Calculated properties

crystal; space group; system; method; remark; result
single F-for-O substitution in an amorphous oxide with cation composition In:Ga:Zn = 1:1:2; -; on a host O site, original nearest neighbours Zn (1.97 Å), Zn (2.07 Å), In (2.13 Å) and In (2.29 Å); HSE06 (relaxed in HSE06); "a learned potential made the glass; not checked against measurements; one site in one model"; Fermi level, counted upwards from the conduction band minimum, at which the ion takes two electrons and parts into a neutral O vacancy and a distant ion (charge +1) 0.52 eV
a-GaZnO (Ga:Zn = 5:1); -; "O atom (neighbours Ga at 1.85 Å (which has 5 O), Ga at 1.87 Å (4 O), Ga at 2.02 Å (5 O); 1.45 Å from the defect) at an O vacancy (charge +2; the missing O was bonded to 3 Ga; nearest metals Ga at 1.8 Å, Ga at 2.0 Å, Ga at 2.4 Å, Ga at 3.2 Å and Ga at 3.2 Å), convolved with a 1 eV broadening function, energies calibrated on the observed peak of ZnO"; r2SCAN with half a core hole; "not checked against measurements; a learned potential made the glass"; "maximum cross-section σ_max of the 1st of 5 O K-edge absorption peaks 1.12 Mb; X-ray absorption cross-section σ at the 2nd of 5 O K-edge peaks 0.98 Mb; maximum cross-section of the 3rd of 5 peaks in the O K-edge absorption spectrum 0.77 Mb; O K-edge NEXAFS peak height (absolute cross section, 4th of 5 peaks) 0.75 Mb; O K-edge NEXAFS peak height (absolute cross section, 5th of 5 peaks) 0.55 Mb"
RuOClF3 + HCl → RuOCl2F2 + HF (gas-phase protonolysis); -; -; r2SCAN-D4//ωB97X-D3(BJ); the same calculation in ωB97M-V missed its lab check on activation energies; enthalpy barrier at 298 K with respect to the free reactants on the singlet potential energy surface 13.9 kJ mol⁻¹
uncovered (111) face of palladium; -; "surface Pd atom (bonded to 9 Pd, and to Si of the adsorbate; level with the adsorbate-free surface's top heavy atom; one of 2 alike) beside reacted SiHCl3 (split into Cl3Si (on Pd) and H (on Pd)), 0.95 nm⁻² coverage"; r2SCAN on r2SCAN+rVV10 geometries; other products may be lower; "ground-state Bader charge of Pd -0.15 e; Pd Bader charge (core-hole state, incl. hole charge) 0.09 e"
Al3Sc; Pm-3m; L12 structure, uniaxial-strain loading normal to (111) (transverse strains zero); r²SCAN; -; "volume change at 18% tensile strain 18.0 %; volume change at 21% tensile strain 21.0 %; volume change at 24% tensile strain 24.0 %"
isolated Bi atom adsorbed at the B-type ledge of Hf(0001) (triangular microfacet geometry); -; -; transition-state theory on RPBE with PBEsol's prefactor; the same calculation in r2SCAN+rVV10 missed its lab check on barriers; "intralayer hop rate per path on the terrace, 25 °C 4.8e+09 s⁻¹; intralayer hop rate per path on the terrace, 100 °C 1.4e+10 s⁻¹; intralayer hop rate per path on the terrace, 250 °C 4.9e+10 s⁻¹"
hydroxylated α-Al2O3(0001) (15.3 bridging OH/nm²); -; "N atom (in a molecule with no bond to the surface; bonded to 2 C and Zr; accepting an H bond from O; one of 3 alike) of intact adsorbed ZrCp(NMe2)3, 0.73 nm⁻² coverage"; r2SCAN ΔSCF on r2SCAN+rVV10 geometries; its lab check passed, but had no case like this; BE(N 1s) relative to E_vac of the surface prior to adsorption (single-line experimental calibration) 401.83 eV
Ru(0001), with a quarter layer of O in hcp hollows (2×2); -; "band of the antisymmetric Ru-O stretch of O bonded to four Ru (the lower in wavenumber of 2 such; one mode per cell) at the reacting site after the step RuCp2 → Ru(C5H5)* + C5H5*, 1.0 nm² cell"; r2SCAN+rVV10; the product may have lower forms; "average length of the stretching bonds 2.051 Å; interatomic force constant along the bond axis, from the Cartesian Hessian 7.6 eV/Å²"
TaN; P-6m2; interstitial sodium atom; r²SCAN; a structure wasn't relaxed in its final electronic state; "QTAIM atomic charge q(Na) 0.67 e; Na magnetic moment 0 Bohr magnetons; defect relaxation volume 13.5 Å^3; d_min(Na-N) 1.89 Å; d_min(Na-Ta) 2.34 Å"
Ta2AlC; P63/mmc; Cl migration by the interstitial mechanism, in the fastest direction, within the (001) plane, under 1 bar of Cl2, as if the solution stayed dilute and no compound formed; PBEsol + harmonic transition-state theory on rescaled r2SCAN geometries and vibrations; not checked against measurements; "log10 P (permeability in atoms/m/s, T = 100 °C) -38.1; log10 P (permeability in atoms/m/s, T = 400 °C) -13.2; log10 P (permeability in atoms/m/s, T = 800 °C) -1.7"
Cl substituting for Si at the coincidence interface of Si-terminated CoSi2(111) with N-terminated WC-type TaN(0001); -; substituting for Si 2.3 Å from the interface plane, one solute atom per 0.86 nm², matched at 7:12 surface cells, rotated by 10.9°, TaN strained by -2.2% and -2.2%; r²SCAN; "not checked against measurements; an idealized interface, with no sites tried inside the TaN; a lower structure may exist; the clean interface may be only metastable"; E_seg relative to a substitutional site in bulk CoSi2 (negative if bound) -0.49 eV
amorphous In-Ga oxide (In:Ga = 3:1); -; "O atom (neighbours In at 2.10 Å (which has 4 O), In at 2.17 Å (4 O), In at 2.18 Å (6 O), In at 2.25 Å (7 O); 2.7 Å from the defect) at an O vacancy (charge 0; the missing O was bonded to 4 In; nearest metals In at 1.7 Å, In at 2.2 Å, In at 2.4 Å, In at 2.8 Å and In at 3.3 Å)"; r²SCAN; "not checked against measurements; a learned potential made the glass; it may ionize in a larger cell; with the core hole its sign may differ"; "initial-state O 1s core-level binding energy shift relative to the O average in the defect-free film 0.65 eV; defect-induced initial-state shift in the O 1s binding energy of the same atom 0.29 eV"
Al on In's site near the interface of amorphous Al2O3 on amorphous In3GaZn2O8; -; 0.7 Å into the amorphous In3GaZn2O8 from interface 1, at a site bonded to 5 O; HSE06; "one site in one model; shallow levels aren't counted"; stable charge q between the valence and conduction band edges of a-In3GaZn2O8 0.00 e
hydroxylated (001)-oriented monoclinic HfO2 surface with 7.6 × 10¹⁴ bridging OH/cm²; -; "band of the bend of OH bonded to two Hf (the 2nd highest in wavenumber of 4 such; one mode per cell) at the reacting site after the step O-H* + MoO2Cl2 → O-MoO2Cl* + HCl, slab model with a cell area of 1.1 nm²"; r2SCAN+rVV10; "such values missed their lab check in r2SCAN+rVV10; the product may have lower forms"; "wave number (harmonic) 1141 1/cm; harmonic wavenumber with deuterium substituted for hydrogen 825 1/cm"
aqueous conversion of [Pb(C3H2O4)(OH)(H2O)4]⁻ (pentagonal pyramidal, singlet, ligand bound by 1 carboxyl O) to [Pb(C3H2O4)(OH)(H2O)2]⁻ (seesaw, singlet, ligand bound by 1 carboxyl O); -; "balanced by liquid water; ligand, in any protonation state: malonate"; ωB97M-V/SMD//B3LYP-D4 with 12 explicit outer waters and a learned potential's vibrations; "not checked against measurements; unsure by about 10 kJ/mol"; standard-state Gibbs free energy change (25 °C) 15.0 kJ mol⁻¹
monoclinic ZrO2; P2_1/c; lanthanum on the zirconium site paired with nitrogen on the oxygen site, C1-symmetric defect at the 4-fold O site, q = 0; RPBE at r2SCAN's lattice; -; d(N–O) at the defect 1.519 Å